Simulation summary

| compound | space group | system | theory | remark | result |
|---|---|---|---|---|---|
| Al(N(CH3)2)F2 adsorbed on Al/Ni-terminated NiAl(110) | - | - | detailed balance with unit sticking on optB88-vdW//rev-vdW-DF2 | the same calculation in rev-vdW-DF2 missed its lab check on binding energies | log10(k$_{des}$/s⁻¹) at 200 °C -6.0; log10(k$_{des}$/s⁻¹) at 300 °C -1.8; log10(k$_{des}$/s⁻¹) at 400 °C 1.2 |
| HZO | Pc | (V$_{O}$–V$_{Zr}$) defect complex, ordered alloy, lowest-energy configuration for each charge state | r2SCAN meta-GGA | not checked against measurements | relaxation volume at charge -4, Fermi level at the top of the valence band 8.4 Å^3; relaxation volume for q = -4, E$_F$ at the CBM 0.0 Å^3; ∂E^f/∂ε$_{biax}$, (001) plane, tensile ε > 0, q = -4, E$_F$ = VBM -66 meV/%; formation energy change per unit tensile strain under [100] uniaxial stress, q = -4, E$_F$ at the valence band maximum 65 meV/% |
| SnF$_4$ bulk phase | I4/mmm | etch reaction SnF4(s) + 4 Hhfac(g) → Sn(hfac)4(g) + 4 HF(g) | ωB97M-V//r²SCAN+rVV10 | only r2SCAN+rVV10 has a lab check's verdict | overall reaction energy per removed atom 1.50 eV |
| gas-phase dissociative ionization e⁻ + GaMe2(dmae) → GaMe(dmae)⁺ + CH3 + 2 e⁻ | - | dmae: 2-dimethylaminoethoxo | PBE0-D3(BJ)//ωB97X-D3(BJ) | not checked against measurements | thermochemical onset at 0 K 8.30 eV |
| the aqueous cleavage of the Si-O bond of Si(OH)3-OSiH3 (a cluster model of SiO2) by HF with acetic acid | - | 3 further explicit waters, etchant at 1 mol/L, its parts already together, associative path | r²SCAN-D4/SMD//B3LYP-D4 | this method missed its lab check; the change with temperature is unreliable | log10 of the Eyring rate constant per bond (s⁻¹) at 80 °C and 1 M preassociated etchant 5.5 |
| gas-phase electron-impact dissociative ionization MgH + e⁻ → Mg⁺ + H + 2e⁻ | - | - | B2GP-PLYP-D3(BJ)//ωB97X-D3(BJ) | not checked against measurements | thermochemical onset at 0 K 8.77 eV |
| the reaction SiI4* → SiI3* + I* on Si-terminated tetragonal MoSi2(112) precovered with 7.3 Si per nm² | - | 1.24 nm² cell | optB88-vdW//rev-vdW-DF2 | the same calculation in rev-vdW-DF2 missed its lab check on clean surfaces' barriers; the search may have missed a lower arrangement of the layer | barrier height from the adsorbed reactant to the transition state 0.35 eV; saddle-point energy with respect to the gaseous reactant -0.67 eV |
| self-adatom on bcc W(111) | - | unreconstructed surface | r²SCAN + transition-state theory with r²SCAN vibrations | this method missed its lab check; this ideal face wouldn't be stable in equilibrium | log10 D$_{defect}$ (cm²/s) at 300 °C -24.0 |
| bare Co(0001) slab | - | reaction [C5H14NSi]* + Hf(NMe2)4 → NMe2* + [C5H14NSi]Hf(NMe2)3* (Hf(NMe2)4 = tetrakis(dimethylamido)hafnium) at a full inhibitor layer of (dimethylamino)trimethylsilane (bound by SiMe3(NMe2) → SiC5H14N* + ½ H2; 2.0 per nm²), less one molecule per cell,, cell footprint 1.47 nm², gas pressure set to 10 Pa | transition-state theory on rev-vdW-DF2//r²SCAN+rVV10 | not checked against measurements; a structure isn't fully relaxed; from a constrained structure, not a true saddle; the final products' energy is unknown; with estimated vibrations | log10 of the net turnover frequency in s⁻¹ at 150 °C, neglecting competing reactions -19.2; log10 of the net turnover frequency in s⁻¹ at 250 °C, neglecting competing reactions -16.6; log10 of the net turnover frequency in s⁻¹ at 350 °C, neglecting competing reactions -14.8 |
| Al(110) surface carrying 17.8 adsorbed sulfur atoms per nm², with no termination before adsorption | - | 0.90 nm² supercell | r²SCAN+rVV10 | a rebuilt layer, which a real surface needn't reach; from a provisional projection | ⟨ICOHP⟩ of intact Al–Al back bonds prior to surface modification (lifted surface Al bearing 4 added S) -2.10 eV; ICOHP_avg of the unbroken back bonds to Al following modification (raised surface Al bearing 4 added S) -0.29 eV |
| aluminum nitride | - | point defect C$_{i}$, charge +1, spin 1/2, about Cs symmetry, nucleus: N with 4 Al at 1.86 to 1.91 Å, 3.73 Å from the atom with the most spin, mean of 2 alike | HSE06 hybrid DFT | - | isotropic hyperfine parameter A$_{iso}$ of ¹⁴N 3.90 MHz; axial part b of the ¹⁴N hyperfine interaction (A∥ = a$_{iso}$ + 2b) 0.90 MHz; site spin magnetisation (Voronoi-cell integration) 0.015 electrons; integrated s spin density inside the atomic PAW sphere 0.002 electrons; local p-channel spin population (PAW-sphere projection) 0.009 electrons |
| amorphous indium gallium oxide with an atomic In:Ga ratio of 3:1 | - | O atom (bonded to 4 In at 2.08 to 2.38 Å), quenched structure 3, no defects | r2SCAN meta-GGA | such values missed their lab check; a learned potential made the glass | ¹⁷O quadrupolar coupling constant C_Q 3.34 MHz; η$_Q$ 0.28 |
| β-silicon nitride | - | (C$_{N}$–V$_{N}$) defect complex, charge -1, spin 1/2, on the N site with 3 Si at a mean 1.73 Å and the N site with 3 Si at a mean 1.74 Å, about Cs symmetry, nucleus: Si with 3 N at 1.75 to 1.77 Å, with the most spin | DD-PBE0 on HSE06 geometries | the isotropic part lacks core polarization | A$_{iso}$(²⁹Si) -866 MHz; A$_{dip}$(²⁹Si) (A∥ = A$_{iso}$ + 2A_dip) -47.3 MHz |
| reconstructed hydroxylated (0001) surface of hexagonal La$_2$O$_3$, carrying OH groups, following adsorption of 6.7 HF per nm² | - | 1.20 nm² supercell | HSE06//r²SCAN+rVV10 | a rebuilt layer, which a real surface needn't reach | valence-band maximum (VBM) of the upper half-slab on the absolute vacuum scale -6.44 eV; conduction band edge of the slab's upper half on the absolute (vacuum) scale -1.14 eV |
| H-passivated 2×1 Si(100) surface with each dimer atom capped by a single H | - | one impact of a neutral 25 eV Ar atom, incident along the normal, on a line that passes 0.35 Å from H 1.4 Å above the top and 0.28 Å from Si at the top, slab at 0 K, depths below the host's highest atom, negative above it | r²SCAN molecular dynamics | one trajectory, not a mean | projectile–nearest-atom separation at 1.2 fs 2.94 Å; projectile–nearest-atom separation at 7.1 fs 2.32 Å; projectile–nearest-atom separation at 13.1 fs 1.79 Å; projectile–nearest-atom separation at 19.6 fs 1.74 Å; projectile–nearest-atom separation at 26 fs 1.90 Å; projectile–nearest-atom separation at 33.2 fs 1.61 Å |
| a regular Si-N bond near the interface of Si3N4 on Si(001) | - | 0.5 Å into the Si from interface 1, total charge 0, reaction: Si-N + H2 → Si-H + H-N | r2SCAN meta-GGA | one path at one site in one model; only H's modes are counted; not checked against measurements | ΔE$_{ZPE}$‡ (forward, H) -0.018 eV; ZPE correction to the forward barrier (D) -0.013 eV; zero-point energy correction to the reverse barrier for hydrogen -0.157 eV; ZPE correction to the reverse activation energy (D) -0.111 eV; ΔZPE of reaction for H 0.139 eV; reaction ZPE change, products minus reactants, with D 0.098 eV |
| INT2 for Si–O cleavage by H$_2$SO$_4$ in the SiO$_2$ cluster model Si(OH)$_3$-OSi(OH)$_3$ in aqueous solution | - | 3 further explicit waters, etchant at 1 mol/L, its parts already together, associative path; at this point: adduct | B3LYP-D4/C-PCM | - | Si–O distance to the leaving group 1.924 Å |
| complex of added fluorine and a trivalent silicon center (back-bonded to three C) near the interface in structural model 3 of SiO$_2$-covered polar-face 4H-SiC | - | 4H-SiC(0001) Si-face/SiO$_2$, interface no. 1, 0.7 Å on the semiconductor side | HISS | one site in one model; the site was built around H, so may be tight; a lower structure may be missing; not checked against measurements | passivation energy E$_{pass}$ vs. F$_2$ molecules at E$_F$ = E$_v$ + E$_g$/2 of 4H-SiC (exothermic if negative) -5.95 eV; passivation reaction energy (negative if exothermic) from HF, releasing 1/2 H2 (Fermi level at mid-gap of 4H-SiC) -2.91 eV |
| ZnO (wurtzite, P6_3mc) | - | (0001) film, +2% biaxial strain, single-domain | DFT-LDA | not checked against measurements; may be wrong, to judge by measurements | substrate-clamped piezoelectric constant d$_{33}$,f in the out-of-plane direction 8.14 pm/V |
| F_O in amorphous In-Ga-Zn-O (In:Ga:Zn = 3:1:1) | - | in place of an O atom that had three In neighbors at 2.09, 2.12 and 2.15 Å, Fermi level at the bottom of the conduction band, with 1/2 F$_2$ and 1/2 O$_2$ as references | HISS | a learned potential made the glass; not checked against measurements; one site in one model | defect formation energy E^f[X^q] for q = +1 -1.43 eV |
| am-InGaZnO$_4$ | - | In atom (neighbours O at 2.07, 2.12, 2.13, 2.14 and 2.36 Å; nearest metal Zn at 3.20 Å; 2.57 Å from the defect) at an O vacancy (charge +2; the missing O was bonded to 1 In, 1 Ga and 1 Zn; nearest metals Zn at 2.3 Å, In at 2.6 Å, Ga at 2.7 Å, Zn at 3.2 Å and In at 3.4 Å) | HSE06 on r²SCAN geometries | such values missed their lab check, which had only other elements; a learned potential made the glass | QCC C_Q for In-115 -162 MHz; η$_Q$ 0.70 |
| monoclinic HfO$_2$ (P21/c) alloyed with Sn at 6.25% of the metal sites | - | lattice-matched to the polar phase's (001) plane under +2% biaxial strain, own minimum-energy orientation, cation disorder from a single Hf$_{30}$Sn$_2$O$_{64}$ SQS | r²SCAN+rVV10 | not checked against measurements | mean static dielectric constant at fixed strain 17.3; ε$_{zz}$(0) at fixed strain, z along the film normal, long and twofold axes perpendicular to z 19.8; direction-averaged optical permittivity 4.55; minimum principal value of the static relative permittivity tensor at fixed strain 14.4; intermediate principal low-frequency dielectric constant at constant strain, ionic plus electronic 17.6; highest principal static relative permittivity at constant strain 20.0 |
| amorphous Al$_2$O$_3$ with 7.2 OH/nm² | - | tetrakis(dimethylamido)molybdenum adsorbed on a full inhibitor layer of acetylacetone (enol) (bound by Hacac + OH* → C5H7O2* + H2O; 3.6 per nm²), cell footprint 1.11 nm², gas pressure set to 10 Pa | transition-state theory on HSE06-D3(BJ)//r²SCAN+rVV10 | not checked against measurements; one patch of a glass that a learned potential made; the slab has a lower form; with estimated vibrations | log10 of the equilibrium fractional coverage of the molecular (non-dissociated) precursor state at 250 °C, ignoring its reactions -8.9 |
| gas-phase reaction Mo(NMe2)6 + H2O → Mo(NMe2)5(OH) + HNMe2 | - | - | transition-state theory on ωB97M-V//PBE0-D3(BJ) | not checked against measurements; the barrier from the reactants' complex may be much higher | log10 of the pseudo-first-order rate constant in s⁻¹ at 100 Pa of co-reactant and 200 °C -19.1; log10 of the pseudo-first-order rate constant in s⁻¹ at 100 Pa of co-reactant and 300 °C -15.4; log10 of the pseudo-first-order rate constant in s⁻¹ at 100 Pa of co-reactant and 400 °C -12.7 |
| amorphous SiO$_2$ with a surface OH density of 4.1 nm⁻² | - | etch step (*O)SiCl3 + HF(g) → *OH + SiCl3F(g) (HF breaking the last Si-O back bond; once the site has reacted with 2 HCl), Si center, neighbors before reaction O (1.61 Å), Cl (2.01 Å), Cl (2.03 Å) and Cl (2.04 Å), scission of the 1.61 Å bond, 1.45 nm² cell | RPBE//r²SCAN+rVV10 | not checked against measurements; a better way to the gas may need less; one patch of a glass that a learned potential made; one site of one small amorphous model; the surface is metastable, as it has a lower form | E$_{des}$ of the gaseous product -0.16 eV |
| interstitial N at the (110) twin boundary in MnP-type NiSi | - | 2.94 solute atoms per nm² | r²SCAN + Landauer transport | this method missed its lab check on pure metals' clean boundaries | increase in resistance-area product over the clean boundary 0.72 fΩ m²; area-specific resistance 1.89 fΩ m²; 1 − T̄ (T̄ = mean electron transmission probability) 53.4 %; specific Landauer conductance (per unit area) 0.2820 ×10¹⁵ S/m² |
| a-SiCN:H with 21 at.% H (modeled as Si$_{46}$N$_{32}$C$_{26}$H$_{28}$) | - | reaction Si-N + H2O → Si-OH + H-N of one molecule with one Si-N bond, averaged over 3 representative bonds | r²SCAN+rVV10 | barely checked against measurements; the glass is a bond-switching model; this glass's gap and easiest reactions may be those of defects; probably about 0.2 eV too low, to judge by coupled cluster on molecules; many such bonds gave no path; at some sites the attacked bond doesn't fully break; at some sites a higher saddle may lie on the way | transition-state energy relative to the gas-phase molecule and pristine glass 1.59 eV |
| one B dopant at a first-layer Ir lattice site of the Ir(100) slab | - | B shifts off the site during geometry optimization | RPBE on rescaled rev-vdW-DF2 geometries | the same calculation in rev-vdW-DF2 missed its lab check on pure metals; the real surface reconstructs, unlike this one | substitution energy of B for Ir (B referenced to gas-phase BH$_3$ minus 3/2 H$_2$, Ir to solid Ir) -1.16 eV; segregation energy ΔE$_{seg}$ referenced to a like site 3.8 Å beneath the surface (negative values favour this site) -1.81 eV |
| a-InGaZnO (In:Ga:Zn = 2:1:1) | - | Ga atom (bonded to 4 O; 3.19 Å from the defect) at interstitial H (charge -1; as a hydroxyl; nearest metals In at 2.5 Å, Zn at 2.5 Å, In at 2.6 Å, In at 2.6 Å and Zn at 2.7 Å) | r2SCAN meta-GGA | not checked against measurements; a learned potential made the glass; metals trap two of the electrons, and in HSE06 such forms are almost never as stable as charge +1; without the cell's charged background, about 0.2 eV higher per unit of positive charge; with the core hole its sign may differ | Ga 1s binding energy shift without final-state effects, relative to the Ga average in the defect-free film -0.07 eV; initial-state Ga 1s core-level binding energy shift relative to the same atom in the defect-free structure -0.19 eV |
| organosilicate glass (SiCOH) with CH3/Si = 1 (Si$_{22}$C$_{22}$O$_{33}$H$_{66}$ model) | - | one CO molecule, lowest-energy interstitial site of one cell, centre 2.07 Å from the nearest pristine host atom, shortest contact with the host O···H 2.52 Å | r²SCAN+rVV10 | not checked against measurements; the glass is a bond-switching model | solution energy (relative to the free gas, negative if bound) -0.20 eV; change in zero-point energy on dissolution 0.03 eV |
| lithium niobate | R3c | LiNbO3-type structure, in hydrostatic tension | r2SCAN meta-GGA | past the first instability in r2SCAN | negative pressure −P at an average linear strain of 4.5% 9.20 GPa; negative pressure −P at an average linear strain of 5% 9.33 GPa; negative pressure −P at an average linear strain of 5.5% 9.40 GPa; negative pressure −P at an average linear strain of 6% 9.43 GPa; negative pressure −P at an average linear strain of 7% 9.08 GPa; negative pressure −P at an average linear strain of 8% 8.83 GPa |
| a-InGaZnO (In:Ga:Zn = 3:1:2) | - | metal with a share of the trapped electrons at an O vacancy holding one H (charge -1; with two electrons trapped on metals) | HSE06 ΔSCF on r²SCAN geometries | not checked against measurements; a learned potential made the glass; most sites may ionize in a larger cell; some sites include a lasting rearrangement of the glass; most sites are probably less stable than at charge +1 | 1σ of the In 3d CLS (N = 16 sites with In as that atom) 0.34 eV |